Crystal  Space group  Case  Method  Remark  Result
Ti_5 on clean α-Al2O3(0001)  -  lowest form found, unreacted with the surface  rev-vdW-DF2  the same calculation in r2SCAN+rVV10 missed its lab check; a much lower form may have been missed  E_b/n relative to isolated adatoms (positive = attractive) 0.85 eV; energy to remove one atom from the cluster as an isolated adatom 0.97 eV; energy per atom relative to the bulk metal 1.05 eV; mean adsorption energy per atom relative to free atoms (positive = exothermic) 4.34 eV; E_3 + E_2 − E_N (adsorbed clusters, N the total number of atoms) 1.19 eV
In-Ga-Zn oxide (amorphous, 1:3:6 metal atomic ratio)  -  O atom (bonded to 3 Zn; 2.89 Å from the defect) at an O vacancy (charge 0; the missing O was bonded to 1 Ga and 3 Zn; nearest metals Zn at 1.5 Å, Ga at 1.5 Å, Zn at 2.0 Å, Zn at 2.3 Å and Zn at 3.4 Å)  HSE06 on r2SCAN geometries  such values missed their lab check; a learned potential made the glass  oxygen-17 quadrupolar coupling C_Q 2.96 MHz
4H-SiC  -  B_C-H_i, 4H polytype, charge -1, spin 1/2, on the quasi-cubic site of C, about Cs symmetry  PBEsol on HSE06 geometries  this charge is never the stable one  integrated spin density summed over all B sites 0.07 electrons; integrated spin density summed over all C sites 0.29 electrons; integrated spin density summed over all H sites 0.12 electrons; integrated spin density summed over all Si sites 0.53 electrons
an isolated pair of neutral Sn and Au atoms  -  lowest electronic state found, classical scattering by the repulsive part of the potential, by centre-of-mass energy  scalar-relativistic ωB97M-V  not checked against measurements  transport cross section at 100 eV 5.77 Å²; transport cross section at 300 eV 3.82 Å²; transport cross section at 1000 eV 2.20 Å²; transport cross section at 3000 eV 1.24 Å²
elementary step H2* → 2 H* on NiAl(110) with mixed Al/Ni termination  -  -  harmonic transition-state theory on optB88-vdW//rev-vdW-DF2  the same calculation in rev-vdW-DF2 missed its lab check on barriers; DFT didn't follow the whole path  log10 k_fwd (s⁻¹) at 200 °C 7.5; log10 k_fwd (s⁻¹) at 300 °C 8.0; log10 k_fwd (s⁻¹) at 400 °C 8.3; log10 k_b (s⁻¹ per site, unit coverages) at 300 °C 7.0; log10 of the reaction probability per incident gas molecule at 300 °C -3.6
In-Ga-Zn oxide (amorphous, 4:1:1 metal atomic ratio)  -  12 Zn atoms, defect-free, quenched sample 1  HSE06 on r2SCAN geometries  such values missed their lab check; a learned potential made the glass  mean abs(C_Q) of Zn-67 over all sites 23.1 MHz; magnitude of the ⁶⁷Zn quadrupole coupling constant C_Q averaged over the 9 atoms with 4 O nearest neighbors 23.5 MHz
Cl⁻ + Hf(NH2)⁺ ion-pair channel of gas-phase HfCl(NH2) under electron impact  -  -  PBE0-D3(BJ)//ωB97X-D3(BJ)  not checked against measurements; the spin-orbit correction may lower a closed shell slightly too much  thermochemical threshold at 0 K 7.93 eV
Al0.67Sc0.33N (wurtzite), Ga content 16.7% of cation sites  -  (0001) film at +2% biaxial strain, one quasi-random Al24Sc16Ga8N48 cell  r2SCAN+rVV10  -  ECN of Al 4.0; mean bond distance of Al to its bonded neighbours 1.918 Å; ECN of Sc 4.0; mean bond distance of Sc to its bonded neighbours 2.096 Å; ECN of Ga 4.0; mean bond distance of Ga to its bonded neighbours 1.978 Å
Si(001)/nitrided SiO2/HfO2 stack  -  O atom (bonded to 3 Hf at 2.02 to 2.19 Å; 2.0 Å into the amorphous HfO2 from the SiO2/HfO2 interface nearest the channel's upper face) in a stack  HSE06 ΔSCF  atoms' shifts narrowly missed their lab check; one small model of the interface; includes this model's interface dipole  ΔE_B(O 1s) relative to the average inside the amorphous SiO2 on the upper channel face -1.29 eV
4H-SiC:Ga (P63mc, [Ga] = 1.0×10²¹ cm⁻³, 2.08% of Si sites)  -  periodic array of neutral dopants, site beside 4 C (hexagonal), at the undoped r2SCAN lattice, site symmetry 3m, no spin-orbit coupling  HSE06 on r2SCAN geometries  not checked against measurements; another form is close in energy, and other methods may prefer it  host-core-aligned shift of the valence band maximum (VBM) with doping 0.149 eV; unfolded spectral weight of the valence band maximum 91 %; Ga share of the VB edge 2.9 %; conduction-band shift ΔE_c relative to the undoped crystal, aligned at the host cores 0.080 eV; spectral weight P_Km(k) of the conduction band edge state 99 %; Ga-projected weight of the conduction-band edge 0.7 %
gaseous BH2(NEtMe)  -  name: (ethylmethylamino)borane  ωB97X-D3(BJ)  -  r(B-H) (center to ligand) 1.201 Å; d(B–N) 1.388 Å; H–B–H interatomic angle 122 deg; H-B-N bond angle 119 deg
a-Si3N4 with 4.3 NH2/nm² and 4.3 NH/nm²  -  reaction N-H* + SiH(NMe2)3 → N-SiH(NMe2)2* + HNMe2 (SiH(NMe2)3 = tris(dimethylamino)silane), 1.16 nm² cell, gas at 10 Pa  transition-state theory on optB88-vdW//r2SCAN+rVV10  r2SCAN+rVV10 missed its lab check on sticking probabilities; its edge-sharing tetrahedra may be unusually reactive; one patch of a glass that a learned potential made; the adsorbed and transition states count from slightly different forms of the surface; the slab has a lower form  log10(r_net / s⁻¹) per site at 150 °C, competing reactions neglected -6.3; log10(r_net / s⁻¹) per site at 250 °C, competing reactions neglected -5.6; log10(r_net / s⁻¹) per site at 350 °C, competing reactions neglected -5.1; log10(r_net / s⁻¹) per site at 450 °C, competing reactions neglected -4.7
SiMe3(NEt2) adsorbed on W(110), with half a layer of O in threefold hollows (2×1)  -  coverage 0.88 per nm², intact  r2SCAN+rVV10  -  adsorption-induced deformation energy of the surface 0.02 eV; deformation energy of the adsorbate 0.17 eV; adsorbate-surface interaction energy relative to the deformed fragments -1.13 eV; nonlocal vdW term of the adsorption energy -0.70 eV
(2×1)-reconstructed Si0.5Ge0.5(100) with each dimer atom capped by a single H  -  N atom (in C9H24HfN3; bonded to 2 C and Hf; one of 3 alike) of the adsorbed product of the step Si-H* + Hf(NEtMe)4 → Si-Hf(NEtMe)3* + HNEtMe, coverage 0.82 per nm²  r2SCAN on r2SCAN+rVV10 geometries  one random arrangement of the alloy; the product may have lower forms  Bader charge on N in the ground state -1.26 e; Bader charge on N in the core-hole state, including the charge of the hole -1.21 e; extra electrons in the adsorbate's Bader volumes with the core hole relative to the ground state (overestimate of charge transfer) 0.20
Co1 Si2  Fm-3m, No. 225  Ge interstitial migration  optB86b-vdW on r2SCAN geometries  not checked against measurements; a lower, disordered structure isn't counted  migration barrier in all three dimensions 2.72 eV; solution energy at the highest saddle point, relative to bulk Ge 4.75 eV
In1 P1  -  Si_P center, in its lowest form at each charge  HSE  -  V_rel (q = 0) 5.3 Å³; strain derivative of the formation energy in charge state 0 under tensile biaxial strain in the (001) plane -21 meV/%; lowest slope of formation energy vs. tensile strain among defect orientations, uniaxial stress along [110], charge 0 -28 meV/%; strain derivative of the defect formation energy for uniaxial stress along [110] (tensile strain positive), charge state 0, maximum over defect orientations 6 meV/%
otherwise adsorbate-free Si(001)-2×1 at −3.0% in-plane strain  -  reaction H* + H* → H2(g) (recombinative desorption) at neighbouring atoms of two dimers in one row (Si-H and Si-H), 2.22 nm² cell  transition-state theory on RPBE//r2SCAN+rVV10  r2SCAN+rVV10 missed its lab check on barriers; a state with two lone dangling bonds may have a lower, spin-polarized form  log10 of the rate coefficient for crossing the barrier, in s⁻¹, at 400 °C 1.5; log10 of the rate coefficient for crossing the barrier, in s⁻¹, at 600 °C 4.2; log10 of the rate coefficient for crossing the barrier, in s⁻¹, at 800 °C 6.0; log10 of the rate coefficient for crossing the barrier, in s⁻¹, at 1000 °C 7.1
ZrO2 in the monoclinic P21/c structure, Y content 6.25% of cation sites, oxygen-vacancy content 1.56% compensating and 3.12% uncompensated, per oxygen site  -  stress-free, one quasi-random Zr30Y2O61 cell  r2SCAN+rVV10  -  Bader charge of Y (average) 2.24 e; Bader charge of Zr (average) 2.59 e; Bader charge of O (average) -1.35 e
bare anatase TiO2(101)  -  etch step *TiBr2 + HBr(g) → *TiBr2-Br + H (on 1 O) (HBr splitting its H-Br bond; once the site has reacted with 2 HBr), 1.16 nm² cell  HSE06-D3(BJ)//r2SCAN+rVV10  the reference surface relaxed to a lower form; the saddle covers only a later part of the step; the site starts with other ligands than the equation's  calculated thin-slab band gap including surface states at the transition state 2.81 eV
Ni1 Si2  -  densely packed, square-faceted A step on the (111) facet, fluorite structure, unreconstructed, terrace ending in a whole Si-Ni-Si layer, one layer high, from the vicinal (335) surface with terraces 12.1 Å wide, lowest-energy edge termination in PBEsol at midway chemical potentials, whose least coordinated atom is Si with 5 neighbours, stoichiometric  RPBE on rescaled PBEsol geometries  such dipoles came out smaller than the few measured ones  step-induced dipole moment μ per edge repeat (μ > 0 lowers the work function) -0.246 D
the gas-phase ion-pair formation e⁻ + BFI → BF⁺ + I⁻ + e⁻  -  -  r2SCAN-D4//ωB97X-D3(BJ)  not checked against measurements  thermochemical threshold at 0 K 9.42 eV
interstitial O in amorphous In-Zn-O with an In/Zn atomic ratio of 2/1  -  at a site where it rests at charge 0 as a peroxide ion, with O bonded to In at 2.26 Å, In at 2.31 Å, In at 2.34 Å, and O bonded to In at 2.22 Å, In at 2.33 Å, Zn at 2.47 Å  DD-PBE0  a learned potential made the glass; not checked against measurements, and a related check on crystals missed; a single hole may be bound too weakly; one site in one model  effective electron–electron correlation energy U -0.82 eV
reaction RuCl4* + H* → RuCl3* + HCl* on Al-terminated RuAl(100)  -  -  r2SCAN+rVV10//rev-vdW-DF2  this method puts whole depositions too far uphill; a bond is so stretched that an adsorbate may be little more than its pieces  energy change of the surface reaction, each species adsorbed on its own 1.75 eV
Ru (0001), bare  -  reaction Ru(EtCp)2 → C14H17Ru* + H* (by C-H scission; Ru(EtCp)2 = bis(ethylcyclopentadienyl)ruthenium) at a full inhibitor layer of hexamethyldisilazane (bound by SiMe3(NHSiMe3) → Si2C6H18N* + ½ H2; 1.9 per nm²), less one molecule per cell,, 1.57 nm² cell, gas at 10 Pa  transition-state theory on rev-vdW-DF2//r2SCAN+rVV10  not checked against measurements; a higher saddle may lie on the way; other bonds change too; with estimated vibrations  decadic logarithm of the reverse reaction rate constant, k in s⁻¹, at 250 °C 7.0; log10 of the reactive uptake coefficient at 250 °C 0.0